Q: What does DFT (r2SCAN) give for O_i near the SiO2/Si0.5Ge0.5(001) interface, Si0.5Ge0.5 strained to Si (7.0 Å into the Si0.5Ge0.5 from interface 2, bonded to 2 Si at charge 0) (remark: one site in one model; shallow levels aren't counted)?
A: The stable charge across the gap of Si0.5Ge0.5 is 0.00 e.